Computed values

compound; symmetry; case; functional; remark; result
ordered WGe₀.₅Si₀.₅; P6̄m2; (112̄0)-oriented surface, 7.8 Å thick film; PET-OMat-S (machine-learned potential); -; specific surface energy 2.02 J/m^2
BiSb₃Se₃Te₃; Pm; -; PBE+D3(BJ); -; "lattice constant a 7.232 Å; b-axis lattice constant 4.173 Å; cell length c 9.986 Å; ρ 6.772 g/cm^3; average nearest-neighbor distance 2.921 Å; conventional-cell β 103.8 deg"
rhombohedral LaGaO3; R-3c; (11-20) surface, 5.6 Å film; MACE-MPA-0 (machine-learned potential); -; specific surface energy 0.84 J/m^2
ordered WSe₁.₅Te₀.₅; C2/m; sheet, 1 monolayer; r2SCAN+D3(BJ); doubtful; electron affinity χ 3.38 eV